DFT results

With DFT (PBEsol), we obtain for O<sub>5</sub>SnW (Cm) (ε<sub>biax</sub> = -0.75% in the (001) plane) an E<sub>strained</sub> − E<sub>unstrained</sub> of 1.249 meV atom⁻¹ and an average in-plane stress (tensile positive) of -2.192 GPa. With HSE06@PBE, we obtain for Ca<sub>2</sub>F<sub>8</sub>PbSn (P4mm) a computed smallest valence-to-conduction band gap at the same k-point of 4.192 eV. With PBE+D3(BJ), we obtain for HfSeTe (P3m1) (+3% axial strain in the [1-100] direction) a volume of 27.0 Å^3/atom. Calculations on Br<sub>6</sub>CsPb<sub>2</sub>Rb (P4/mmm) with PBE+D3(BJ) yield a directionally averaged hole effective mass (harmonic mean) of 0.141 m₀.